Calculated properties

PBEsol predicts that rhombohedral Ga2PSb (R3m) has a softest optical mode frequency at q = 0 (negative if unstable) of 37.78 1/cm.
HSE06 gives tetragonal SnIr2Y (I4/mmm) a calculated electronic band gap of 0.00 eV.
HISS predicts that antiperovskite PtCr3N has a density of states within about 0.4 eV of the Fermi energy of 0.263 states/eV per atom and a frequency of the highest optical mode at Γ in the computed cell of 756.1 1/cm.
SevenNet-0 (machine-learned potential) predicts that monoclinic IrNiCo2Zr2 (C2/m) has an atomic volume of 14.6 Å³ per atom.
LAK predicts that tetragonal AlTiRu (I4mm) (+4.5% shear, axes [110] and [001]) has a total magnetic moment per atom of 0.33 μB per atom.
HSE06 predicts that tetragonal AgPdMg4 (P4/mmm) has a heat of formation of -0.38 eV per atom.
TM gives rhombohedral RuCu2Br6 (R-3) a total magnetic moment per atom of 0.22 μB per atom.
vdW-DF-cx gives RhNiCu (P4mm) a total magnetic moment per atom of 0.36 μB per atom.
HISS gives ErSi2 (I41/amd) (remark: doubtful: it relaxed to a cell whose proportions differ from the given one's by over 8%) a total magnetic moment per atom of 0.70 μB per atom.
optB86b-vdW+U predicts that monoclinic Fe2TlNaTe4 (C2) has a total magnetic moment per atom of 0.00 μB per atom.
PBEsol gives tetragonal HgCdS2 (I-42d) a frequency of the highest optical mode at Γ in the computed cell of 284.5 1/cm.
rev-vdW-DF2 gives monoclinic YPbSnI7 (Cm) a me* of 0.34 mₑ.
HSE06 predicts that orthorhombic Al2CuZnLi4 (Cmmm) has a softest optical mode frequency at q = 0 (negative if unstable) of 15.40 1/cm.
PET-OMat-S (machine-learned potential) gives Pd8Te (I4/mmm) (+2% uniaxial strain along [001], other dimensions held) (remark: without LO-TO splitting) a highest optical phonon frequency at Γ of 171 1/cm.
HSE06 predicts that monoclinic RaBa5As3I3 (Cm) has an average nearest-neighbor distance around Ra (CN = 3) of 3.340 Å and an average nearest-neighbor distance around Ba (CN = 3) of 3.268 Å.
r2SCAN gives ZrIn2Al (I-4m2) a softest optical mode frequency at q = 0 (negative if unstable) of 76.05 1/cm.
r2SCAN predicts that tetragonal In2NbTi3 (P4/mmm) (under 10 GPa) (remark: without LO-TO splitting) has a highest optical phonon frequency at Γ of 278 1/cm.
PBEsol predicts that Hf2N2Se (P63/mmc) has a softest optical mode frequency at q = 0 (negative if unstable) of 53.19 1/cm, a ⟨ε∞⟩ of 9.780 and a n_avg (long-wavelength limit, mean over directions) of 3.127.
PET-OMAD-S (machine-learned potential) gives orthorhombic MoTaAs2 (Imm2) a heat of formation of -0.43 eV per atom.
LDA predicts that orthorhombic HfZrN2 (Pmmn) has an atomic volume of 11.3 Å³ per atom.
HSE03 predicts that tetragonal Ru2AlB2 (P4/mbm) has a softest optical mode frequency at q = 0 (negative if unstable) of 91.86 1/cm.
PBEsol predicts that monoclinic Cd4K2Cs2AsP3 (Cm) (under 2 GPa) has a calculated Eg^dir of 0.367 eV.
r2SCAN gives monoclinic Cd3PbSe2S2 (C2) (+3% shear, axes [001] and [010]) a softest optical mode frequency at q = 0 (negative if unstable) of 35.33 1/cm.
HSE06 gives rhombohedral Ga4AlP2Bi3 (R3m) a density of states within about 0.2 eV of the Fermi energy of 0.042 states/eV per atom.